First-principles data

r2SCAN gives Fe2NiPt (space group I-4m2) a nickel site moment of 0.85 μB and a platinum site moment of 0.45 μB.
r2SCAN predicts that Al$_2$Ge$_2$O$_7$ (space group P2$_1$/c) has a mean Al Bader volume of 3.5 Å3, a mean Ge Bader volume of 7.2 Å3 and a mean O Bader volume of 14.8 Å3.
r²SCAN+rVV10 gives C2H8N10 (space group P21/c) a hole effective mass along [100] of 2.3 m_0.
r2SCAN gives Cr2Ru2N (space group R-3m) a mean Cr Bader volume of 8.9 Å3, a mean Ru Bader volume of 14.9 Å3 and a mean N Bader volume of 8.6 Å3.
r²SCAN+rVV10 gives InAsSe$_3$S (space group P1) a bulk modulus under hydrostatic loading of 21.9 GPa.
r2SCAN gives TlGa(SeO$_4$)$_2$ (space group C2/m) a K$_0$ of 39 GPa.
r²SCAN+rVV10 predicts that TaSbF$_{10}$ (space group P$\bar{1}$) has an electron effective mass along a of 1.1 m_0, an electron mass 13° off the [1$\bar{1}$$\bar{1}$] direction of 1.4 m_0 and an electron mass 9° off the [01$\bar{1}$] direction of 1.8 m_0.
r²SCAN+rVV10 predicts that LaMgAuTe$_3$ (space group P2$_1$/m) has a formation enthalpy of -1.10 eV/atom.